Calculated properties

With LDA, we obtain for nickel incorporated on the ruthenium sublattice in RuYP (space group P-62m) (1 out of 9) a density of states within about 0.4 eV of the Fermi level of 0.406 states/eV per atom.